MnPt3Ni2 in P2/m; GGA-PBEsol (remark: doubtful); net moment 0.56 μB per atom
ordered Sn0.25Ge0.75Se in Pm, uniaxial strain ∥ [100]: -2%; rev-vdW-DF2; volume 24.4 Å³ per atom
NaTaN2 in R-3m, +4.5% biaxial strain in the (0001) plane, other dimensions held; DFT-LDA; energy relative to the unstrained cell 70.51 meV/atom; mean in-plane stress, positive in tension 19.89 GPa
LuSH in P4/nmm, on the lattice of LaSH; LDA (VWN); hole mass (harmonic mean over directions) 0.551 m_e
BaCaCd4Sb4 in P2/m, uniaxial strain ∥ [010]: +3%; GGA-PBE; energy relative to the unstrained cell 4.667 meV/atom; uniaxial stress, positive in tension 1.572 GPa
cubic perovskite CsCdF3 in Pm-3m, -2% (001) biaxial strain; GGA-PBEsol; volume 17.3 Å³ per atom
hexagonal graphite (C), (0001) plane strained biaxially by +3%, remaining dimensions unchanged; vdW-DF (remark: without LO-TO splitting); top optical phonon 1337 cm⁻¹ [experimental value: unstrained C (hexagonal graphite, P63/mmc): highest zone-centre phonon = 1588 cm⁻¹ (298 K, E1u mode, infrared-active, infrared reflectance)]
MnNbS4 in P-6m2; DFT-LDA (remark: not the ground state); net moment 0.16 μB per atom